trigonal BiMnInO6 (P-31c, no. 163) by hybrid DFT (HSE06) -> largest absolute integrated magnetization in any Mn atomic sphere 2.62 Bohr magnetons
monoclinic KCdVBr6 (C2/c, no. 15) by hybrid DFT (HSE06) -> largest absolute integrated magnetization in any V atomic sphere 1.84 Bohr magnetons
tetragonal In2CrCl4 (I4/mmm, no. 139) by hybrid DFT (HSE06) -> largest absolute integrated magnetization in any Cr atomic sphere 3.47 Bohr magnetons
triclinic MgCrV(PO4)2F2 (P-1, no. 2) by hybrid DFT (HSE06) -> largest absolute integrated magnetization in any Cr atomic sphere 2.46 Bohr magnetons, largest absolute integrated magnetization in any V atomic sphere 1.55 Bohr magnetons
monoclinic Ag2FeSbO6 (P21/c, no. 14) by hybrid DFT (HSE06) -> largest absolute integrated magnetization in any Fe atomic sphere 4.05 Bohr magnetons, largest absolute integrated magnetization in any Ag atomic sphere 0.47 Bohr magnetons, largest absolute integrated magnetization in any O atomic sphere 0.32 Bohr magnetons
triclinic Cu3Mo2O8(OH)2 (P-1, no. 2) by hybrid DFT (HSE06) -> largest absolute integrated magnetization in any Cu atomic sphere 0.78 Bohr magnetons
SrNiS2 (P4/nmm) by hybrid DFT (HSE06) -> largest absolute integrated magnetization in any Ni atomic sphere 1.40 Bohr magnetons
Cr2WF8 (P-1) by hybrid DFT (HSE06) -> largest absolute integrated magnetization in any Cr atomic sphere 3.15 Bohr magnetons, largest absolute integrated magnetization in any W atomic sphere 0.89 Bohr magnetons